First-principles data

* MgSbS2Br (C2/m): HSE06 lowest optical phonon at the zone centre (negative if imaginary) 48.21 cm⁻¹
* 1T-TiTe2, uniaxial strain ∥ [1-100]: +1.5%: LDA lowest optical phonon at the zone centre (negative if imaginary) 103.2 cm⁻¹